DFT results

## Ta (Im-3m), in shear on (112) along [-1-11], other stresses relaxed
r²SCAN results
length of the most stretched Ta–Ta bond at 0% shear strain: 3.303 Å
length of the most stretched Ta–Ta bond at 1.4% shear strain: 3.327 Å
length of the most stretched Ta–Ta bond at 3.5% shear strain: 3.365 Å
length of the most stretched Ta–Ta bond at 7% shear strain: 3.426 Å
length of the most stretched Ta–Ta bond at 10.5% shear strain: 3.489 Å
length of the most stretched Ta–Ta bond at 14% shear strain: 3.542 Å